r2SCAN+rVV10 and r2SCAN predicts that GaCdSbSe (space group R3m) has a maximum thickness-shear electromechanical coupling coefficient k² of 0.0 %, a max. e31,f (clamped film) of 0.02 C/m² and a maximum harvesting FOM (e_31,f)²/(ε_0ε_r) of 0 GPa.